Simulation summary

[revTPSS] orthorhombic GaB3As3Sb (space group #25), tin substitutional on boron (Sn_B) (site 2 of 3), 1-in-12 replacement (remark: doubtful: it includes the strain energy of another functional's geometry): substitution energy E_sub = 1.2 eV
[GGA-PBE] monoclinic SnSiO4 (space group #3), vanadium substitutional on tin (site 2 of 2), 1-in-6 replacement (remark: doubtful): substitution energy E_sub = -2.8 eV
[GGA-PBEsol] orthorhombic InGa2P2As (space group #44), tin substitutional on arsenic (Sn_As), 1-in-5 replacement: substitution energy E_sub = 1.5 eV
[PW91] β-silicon carbide, aluminum substitutional on silicon (Al_Si), 1-in-16 replacement (remark: doubtful: it includes the strain energy of another functional's geometry): substitution energy E_sub = 1.6 eV
[MACE-MPA-0 (machine-learned potential)] trigonal SrGa2H2 (strontium gallium hydride) (space group #164), tantalum substitutional on strontium (Ta_Sr), 1-in-8 replacement: substitution energy E_sub = 4.7 eV
[r²SCAN] Ba5Al5Pb (space group P-6m2), La substituting for Ba (5-fold site), 1 in 15: substitution energy E_sub = -0.3 eV
[GGA-PBE] monoclinic Ba-Mg-Al compound BaMg2Al2 (space group #8), gallium substitutional on aluminum (Ga_Al) (next to 3 Al and 3 Mg), 1-in-12 replacement: substitution energy E_sub = -0.4 eV
[PBE+D3(BJ)] trigonal CdZn2O3 (cadmium zinc oxide) (space group #156), tin substitutional on cadmium (Sn_Cd), 1-in-4 replacement (remark: doubtful: it includes the strain energy of another functional's geometry): substitution energy E_sub = -0.7 eV